NaScTi2O6 [I-42m] by PBE => lattice constant a 5.292 Å, lattice constant c 7.775 Å, density 3.961 g/cm³, mean distance to the nearest neighbour 2.034 Å